compound  space group  functional  mixing energy relative to Li2CO3 and Li2CS3 in the C2/c structure [meV/atom]
Li4C2SO5  C2  PBEsol  30.33